First-principles data

Bi2OSe2 (Ibam) by DFT (r2SCAN) => hole mass (along c) 0.24 m_e, hole mass (along a) 1.6 m_e, hole mass (along b) 4.8 m_e
Ga2O18Se6Sr3 (#167) by hybrid DFT (HSE06) => computed least direct gap 5.44 eV, computed band gap with spin-orbit coupling 5.36 eV
SrY2O4 (strontium yttrium oxide) (#63) by r²SCAN shifted to the HSE06 gap => onset of direct absorption at 1 per μm 5.08 eV, computed onset above band gap 0.38 eV, onset of direct absorption at 10 per μm 5.99 eV, direct absorption at 589 nm 0.00 per μm, efficiency of an ideal solar cell 0.5 μm thick by direct absorption 0.0 %
Cr-Mn-Al compound Cr4MnAl (#123) by DFT (r2SCAN) => colour CIELAB (L*) 75, colour CIELAB (a*) 0.00, colour CIELAB (b*) -1, colour CIELAB (C*) 1